formula & symmetry & functional & enthalpy of formation [eV per atom] \\
\hline
BiO$_{4}$I & Pca2$_{1}$ & rVV10 & -0.92 \\